Calculated properties

Within TASK on r2SCAN geometries, β-Ga2O3 (C2/m) with La on 8.33% of the Ga sites (3.2×10²¹ cm⁻³) (periodic array of neutral dopants, site beside 6 O, at the undoped r2SCAN lattice, no spin-orbit coupling) (remark: not checked against measurements) is found to have a mean energy of the La f level in the conduction band (above the valence band edge) of 7.73 eV, a bottom of the La f level in the conduction band (above the valence band edge) of 7.04 eV, a top of the La f level in the conduction band (above the valence band edge) of 8.8 eV, a filling of the La f level in the conduction band of 0.0 % and a share on La of the La f level in the conduction band of 77 %.